Simulation summary

An atomically thin sheet of ordered Sr0.25Ca0.75CdBr4 was studied in HSE06 (remark: doubtful: it includes the strain energy of another functional's geometry), where its E_mix (reference: CaCdBr4 and SrCdBr4 sheets of the same type) equals 0.727 meV atom⁻¹. Within MACE-MPA-0 (machine-learned potential), an atomically thin sheet of ordered Sr0.75Ca0.25CdBr4 is found to have an E_mix (reference: CaCdBr4 and SrCdBr4 sheets of the same type) of 1.171 meV atom⁻¹.